crystal, space group, case, method, remark, result
Zn4InPbSi2As8, Amm2, -, GGA-PBEsol, -, DOS near E_F (about ±0.4 eV) 0.304 states/eV per atom; enthalpy of mixing ΔH_mix from the I4̄2m end members Zn₂InSiAs₄ and Zn₂PbSiAs₄ -1.169 meV/atom
Sc₄TiN₄(100), I4/m, t_film = 7.0 Å, HSE, doubtful: it includes the strain energy of another functional's geometry, E_surf 1.91 J m-2
ScGaAl4N6, P3m1, "P substituting for N (site 2 of 6), 1 in 24", DFT-LDA, doubtful: it includes the strain energy of another functional's geometry, ΔE_sub 4.41 eV
WMoIrAg, -, "slab cut parallel to the (001) plane, ~10 Å thick, indexed on the ordered crystal's axes, outermost Mo replaced by Nb", DFT-LDA, -, DOS near E_F (about ±0.2 eV) 0.750 states/eV per atom
InGa₅Sb₆, P3m1, "neutral In-on-Ga antisite defect (site 1 of 5), 48-atom supercell, elemental reference states", r²SCAN, -, E_f 0.07 eV
Ru₆CoCuAl₈, P4/mmm, "neutral Ru monovacancy (site 1 of 4), 32-atom supercell, elemental reference states", DFT-LDA, doubtful: it includes the strain energy of another functional's geometry, E_f 1.45 eV
Ta₄W₃, R3̄m, "Ta-site Sc (next to 5 Ta and 3 W), substituted fraction x = 1/16", r²SCAN, -, length of lattice vector a 4.581 Å; c 19.65 Å; average distance from the dopant site to its 8 nearest neighbors 2.832 Å; ΔV/V (per-atom volumes) 0.542 %
CuPbAsO4, P-1, "(010) surface, 11.4 Å film", r²SCAN+SOC, -, electron affinity χ 3.58 eV
Ir2CoAl4, R-3m, -, SevenNet-l3i5 (machine-learned potential), -, E_f -0.81 eV/atom
Au₂Ag₃, R3̄m, -, EAM (force field), without LO-TO splitting, highest phonon wavenumber at q = 0 (without LO–TO splitting) 156 cm⁻¹
La4RhPd, P4/mcc, "neutral O interstitial, 24-atom cell, from the pure elements", MACE-MPA-0 (machine-learned potential), -, E_f -5.30 eV
SiSn(101̄0), P3̄m1, 7.3 Å thick hydrogen-passivated film, SevenNet-l3i5 (machine-learned potential), -, excess energy per unit surface area vs. the bulk and free H₂ molecules 0.459 J m-2